DFT results

CGePb2 (space group No. 160), (11-20) facet, 4.0 Å film; PET-MAD-S 1.6 (machine-learned potential); E_surf: 0.51 J m⁻²
NbW8 (space group No. 139), (1 0 0) facet, 4.8 Å film; HSE12 (remark: doubtful: it includes the strain energy of another functional's geometry); E_surf: 4.93 J m⁻²